Simulation summary

## ZrO$_2$:Gd (Pca2₁, 12.5% cation-site substitution, 3.12% of O sites vacant for charge balance), (001) film, in-plane biaxial strain +2%, a single quasi-random Zr$_{28}$Gd$_4$O$_{62}$ configuration
r2SCAN+rVV10 results
remark: a more distorted form of the stress-free polar phase is lower
effective CN of Gd: 6.8
mean bond length of gadolinium atoms: 2.347 Å
effective CN of Zr: 6.4
mean bond length of zirconium atoms: 2.148 Å
effective CN of O: 3.2
mean bond length of oxygen atoms: 2.162 Å

## HfO$_2$:Gd (Pca2₁, 6.25% cation-site substitution, 1.56% of O sites vacant for charge balance), -3% biaxial strain relative to the polar phase's (111) plane, lowest-energy orientation for this phase, one Hf$_{30}$Gd$_2$O$_{63}$ SQS cell
r2SCAN+rVV10 results
effective CN of Gd: 6.8
mean bond length of gadolinium atoms: 2.292 Å
effective CN of Hf: 6.6
mean bond length of hafnium atoms: 2.107 Å
effective CN of O: 3.3
mean bond length of oxygen atoms: 2.112 Å